Simulation summary

Compound; Symmetry; Functional; Formation energy [eV per atom]
Mn13Fe3; P4/mmm; DFT-r2SCAN; 0.06
Zn2InPN4; Pmn21; DFT-HSE06; -0.36
VFe2B4; Immm; DFT-PBEsol; -0.61
Y2SiTe; Cmcm; DFT-HSE06; -1.22
CrPd6Te2; I4mm; DFT-r2SCAN; -0.27
Hf3N2; P-3m1; DFT-r2SCAN; -1.51
Co2BeB2; P4/mbm; DFT-r2SCAN; -0.28
MnSnI4; P2/c; r²SCAN+rVV10; -0.66
As3Te4; R-3m; r²SCAN+D4; 0.08
Y3InN2; P63/mmc; DFT-HSE06; -1.37
Mg32Si15Sb; Im-3m; r²SCANh; -0.22
LiZr16As15; Im-3m; DFT-r2SCAN; -1.17
Na2CrF4; P21/c; r²SCAN+U; -2.87
Be2Pb2AsP3; C2; DFT-r2SCAN; -0.10
sudovikovite (PtSe2); -; vdW-DF-cx; -0.38
Mg4V2O9; P-3c1; r²SCAN+U; -2.74